Computed values

Formula, Space group, Theory, E_form [eV per atom]
SnGe6Si, I-42m, hybrid DFT (HSE06), 0.03
HgP2S2Ta3, P-6m2, DFT (r2SCAN), -0.96
BaCeTiN3, P21/c, r2SCANh, -1.63
La4Bi3Te, Cmmm, r2SCAN+rVV10, -1.46